crystal  system  functional  remark  Ta 4f7/2 core-level binding energy relative to EF (calibrated against one experimental peak) [eV]  Ta 4f7/2 chemical shift referenced to the substrate's own Ta 4f7/2 line [eV]
bare Ta(110) surface  surface Ta atom (bonded to 10 Ta, and to N of the adsorbate; 0.3 Å above the adsorbate-free surface's top heavy atom; one of 2 alike) beside reacted SiH(NMe2)3 (split into C6H18N3Si (on Ta) and H (on Ta)), adsorbed at a surface density of 0.81 × 10¹⁴ per cm²  RPBE ΔSCF on r2SCAN+rVV10 geometries  its lab check passed, but had no case like this; other products may be lower  22.20  0.63